compound	case	theory	remark	¹⁷O QCC (C_Q) [MHz]
a-InGaZnO$_4$ obtained at a quenching rate of 3 K ps⁻¹	O atom (bonded to 1 Ga and 3 Zn at 1.85 to 2.09 Å), pristine, quenched model 4	r2SCAN with semicore states	such values missed their lab check; a learned potential made the glass	-3.13